DFT results

At the CCSD(T)//PBE0-D3(BJ) level, the gas-phase reaction Ge(CF3)4 → Ge(CF3)3 + CF3 shows a DH_298 (bond dissociation enthalpy) of 310.0 kJ mol⁻¹. At the CCSD(T)//PBE0-D3(BJ) level, the gas-phase reaction IrCl4 → IrCl3 + Cl (remark: not checked against measurements; a ground state's spin is unsure; a large T1 diagnostic; the program warned about an electronic state) shows a DH_298 (bond dissociation enthalpy) of 231.5 kJ mol⁻¹. At the r²SCAN-D4//PBE0-D3(BJ) level, the gas-phase reaction SH2 → SH + H (remark: not checked against measurements) shows a DH_298 (bond dissociation enthalpy) of 372.2 kJ mol⁻¹. According to r²SCAN-D4//PBE0-D3(BJ), the gas-phase reaction BaCp2 → BaCp + Cp (remark: not checked against measurements) has a DH_298 (bond dissociation enthalpy) of 362.2 kJ mol⁻¹. According to ωB97M(2)//PBE0-D3(BJ), the gas-phase reaction ZnCl(iPr-amd) → ZnCl + iPr-amd (iPr-amd: N,N'-diisopropylacetamidinato) (remark: not checked against measurements) has a DH_298 (bond dissociation enthalpy) of 379.7 kJ mol⁻¹. According to CCSD(T)//PBE0-D3(BJ), the gas-phase reaction MgCp(NHMe) → MgCp + NHMe (remark: not checked against measurements) has a DH_298 (bond dissociation enthalpy) of 311.1 kJ mol⁻¹. According to ωB97M(2)//PBE0-D3(BJ), the gas-phase reaction Te(OtBu)2 → Te(OtBu) + OtBu (remark: not checked against measurements) has a DH_298 (bond dissociation enthalpy) of 251.1 kJ mol⁻¹. According to ωB97M-V//PBE0-D3(BJ), the gas-phase reaction Hf(NMe2)3(OtBu) → Hf(NMe2)2(OtBu) + NMe2 (remark: not checked against measurements) has a DH_298 (bond dissociation enthalpy) of 391.3 kJ mol⁻¹, a Gibbs free energy of reaction at 298 K and 1 bar of 334 kJ mol⁻¹, a Gibbs free energy of reaction at 500 K and 1 bar of 294 kJ mol⁻¹ and a Gibbs free energy of reaction at 700 K and 1 bar of 255 kJ mol⁻¹. At the CCSD(T)//PBE0-D3(BJ) level, the gas-phase reaction TiCpH3 → TiCpH2 + H (remark: not checked against measurements) shows a DH_298 (bond dissociation enthalpy) of 245.3 kJ mol⁻¹. According to CCSD(T)//PBE0-D3(BJ), the gas-phase reaction VCl3Br → VCl3 + Br (remark: the program warned about an electronic state) has a DH_298 (bond dissociation enthalpy) of 254.6 kJ mol⁻¹. According to r²SCAN-D4//PBE0-D3(BJ), the gas-phase reaction GeCpMe3 → GeCpMe2 + Me has a DH_298 (bond dissociation enthalpy) of 304.5 kJ mol⁻¹. According to r²SCAN-D4//PBE0-D3(BJ), the gas-phase reaction NiCp(allyl) → Ni(allyl) + Cp (remark: not checked against measurements) has a DH_298 (bond dissociation enthalpy) of 408.0 kJ mol⁻¹. According to ωB97M(2)//PBE0-D3(BJ), the gas-phase reaction WCl5(SMe) → WCl5 + SMe (remark: not checked against measurements; spin-orbit coupling is treated only roughly) has a DH_298 (bond dissociation enthalpy) of 146.8 kJ mol⁻¹. According to ωB97M-V//PBE0-D3(BJ), the gas-phase reaction AlHF2 → AlF2 + H (remark: not checked against measurements) has a DH_298 (bond dissociation enthalpy) of 365.7 kJ mol⁻¹, a Gibbs free energy of reaction at 298 K and 1 bar of 331 kJ mol⁻¹, a Gibbs free energy of reaction at 500 K and 1 bar of 307 kJ mol⁻¹ and a Gibbs free energy of reaction at 700 K and 1 bar of 283 kJ mol⁻¹. At the ωB97M(2)//PBE0-D3(BJ) level, the gas-phase reaction P(NHMe)3 → P(NHMe)2 + NHMe (remark: not checked against measurements) shows a DH_298 (bond dissociation enthalpy) of 328.0 kJ mol⁻¹. According to CCSD(T)//PBE0-D3(BJ), the gas-phase reaction NbO(OtBu)3 → NbO(OtBu)2 + OtBu (remark: not checked against measurements) has a DH_298 (bond dissociation enthalpy) of 472.2 kJ mol⁻¹. At the ωB97M-V//PBE0-D3(BJ) in PySCF level, the gas-phase reaction GeMe3(GeH3) → GeMe3 + GeH3 shows a DH_298 (bond dissociation enthalpy) of 295.4 kJ mol⁻¹. At the ωB97M-V//PBE0-D3(BJ) level, the gas-phase reaction GaMe2(OEt) → GaMe2 + OEt (remark: not checked against measurements) shows a DH_298 (bond dissociation enthalpy) of 392.1 kJ mol⁻¹, a Gibbs free energy of reaction at 298 K and 1 bar of 338 kJ mol⁻¹, a Gibbs free energy of reaction at 500 K and 1 bar of 300 kJ mol⁻¹ and a Gibbs free energy of reaction at 700 K and 1 bar of 262 kJ mol⁻¹. At the r²SCAN-D4//PBE0-D3(BJ) level, the gas-phase reaction Ru(CO)4(N2) → Ru(CO)3(N2) + CO (remark: this method missed its lab check) shows a DH_298 (bond dissociation enthalpy) of 128.5 kJ mol⁻¹. According to PBE0-D3(BJ), the gas-phase reaction NbCl4(NH2) → NbCl4 + NH2 (remark: not checked against measurements) has a DH_298 (bond dissociation enthalpy) of 272.4 kJ mol⁻¹ and a ΔS of reaction at T = 298 K and p = 1 bar of 171 J/(mol K). At the ωB97M(2)//PBE0-D3(BJ) level, the gas-phase reaction PH → P + H shows a DH_298 (bond dissociation enthalpy) of 293.3 kJ mol⁻¹. At the ωB97M-V//PBE0-D3(BJ) level, the gas-phase reaction SiH3(NHiPr) → SiH3 + NHiPr (remark: not checked against measurements) shows a DH_298 (bond dissociation enthalpy) of 407.3 kJ mol⁻¹, a Gibbs free energy of reaction at 298 K and 1 bar of 357 kJ mol⁻¹, a Gibbs free energy of reaction at 500 K and 1 bar of 321 kJ mol⁻¹ and a Gibbs free energy of reaction at 700 K and 1 bar of 286 kJ mol⁻¹. At the r²SCAN-D4//PBE0-D3(BJ) level, the gas-phase reaction WBr4 → WBr3 + Br shows a DH_298 (bond dissociation enthalpy) of 330.3 kJ mol⁻¹. According to CCSD(T)//PBE0-D3(BJ), the gas-phase reaction TaF4(OiPr) → TaF4 + OiPr (remark: not checked against measurements) has a DH_298 (bond dissociation enthalpy) of 467.4 kJ mol⁻¹.